Simulation summary

With RPBE, we obtain for Ti3AlN (Pm-3m) (+3% uniaxial strain along [110], other dimensions held) an energy relative to the unstrained cell of 7.199 meV/atom and a uniaxial stress, positive in tension of 5.149 GPa.
With MACE-MPA-0 (machine-learned potential), we obtain for B2 RuAl (Pm-3m) (-1.2% biaxial strain in the (001) plane) an energy relative to the unstrained cell of 5.046 meV/atom and a mean in-plane stress, positive in tension of -4.970 GPa.
With SevenNet-l3i5+D3(BJ) (machine-learned potential), we obtain for ordered Na₀.₇₅Li₀.₂₅S (P-3m1) (-1.2% (0001) biaxial strain) an energy relative to the unstrained cell of 1.356 meV/atom and a mean in-plane stress, positive in tension of -0.963 GPa.
Calculations on Si2CN4 (Aea2) (+2.4% biaxial strain in the (001) plane) with PET-MAD-S 1.6 (machine-learned potential) yield an energy relative to the unstrained cell of 19.13 meV/atom and a mean in-plane stress, positive in tension of 9.546 GPa.
Calculations on SnZn₂SiO₆ (R3) (ε_biax = +3% in the (11-20) plane, all other strains zero) with PET-MAD-S 1.6 (machine-learned potential) yield an energy relative to the unstrained cell of 26.14 meV/atom and a mean in-plane stress, positive in tension of 13.21 GPa.
With rigid-ion Morse (force field), we obtain for Si₂GeO₆ (C2) (-1.6% (010) biaxial strain) an energy relative to the unstrained cell of 1.976 meV/atom and a mean in-plane stress, positive in tension of -1.512 GPa.
With LDA, we obtain for a two-dimensional structure of GaSe (ε = +1.5% along the shortest lattice translation, zero transverse strain) an energy relative to the unstrained cell of 1.664 meV/atom and a uniaxial stress, positive in tension of 1.169 N/m.
Calculations on GeSi₅ (I-4m2) (-2.25% (001) biaxial strain) with LDA yield an energy relative to the unstrained cell of 11.22 meV/atom and a mean in-plane stress, positive in tension of -4.035 GPa.
With PBEsol, we obtain for Al₂Ga₄N₃P₃ (P3m1) (+2% (0001) biaxial strain) an energy relative to the unstrained cell of 8.383 meV/atom and a mean in-plane stress, positive in tension of 4.412 GPa.
With LDA, we obtain for Al₂NP (P3m1) (-1.2% (10-10) biaxial strain) an energy relative to the unstrained cell of 2.918 meV/atom and a mean in-plane stress, positive in tension of -2.872 GPa.
Calculations on MoSeTe (R3m) (+2.4% (0001) biaxial strain) with PET-OMat-S+D3(BJ) (machine-learned potential) yield an energy relative to the unstrained cell of 14.31 meV/atom and a mean in-plane stress, positive in tension of 4.264 GPa.
With LDA, we obtain for Ga₃InAs₃Sb (Cm) (+4.5% strain applied along the [001] axis) an energy relative to the unstrained cell of 14.17 meV/atom and a uniaxial stress, positive in tension of 3.944 GPa.
Calculations on SnAg₆Sb (Pmm2) (+1% (001) biaxial strain) with PBEsol (remark: doubtful) yield an energy relative to the unstrained cell of 1.408 meV/atom.
Calculations on FeTeSe (Pmn2₁) (+1% (001) biaxial strain) with PET-OMat-S (machine-learned potential) yield an energy relative to the unstrained cell of 2.901 meV/atom and a mean in-plane stress, positive in tension of 2.418 GPa.
With non-SCC DFTB (tight binding), we obtain for w-BN (P63mc) (+3% uniaxial strain along [11-20]) an energy relative to the unstrained cell of 10.98 meV/atom and a uniaxial stress, positive in tension of 17.55 GPa.
Calculations on C (R-3m) (ε_biax = +2.4% in the (0001) plane, all other strains zero) with vdW-DF2 yield an energy relative to the unstrained cell of 34.13 meV/atom and a mean in-plane stress, positive in tension of 23.81 GPa.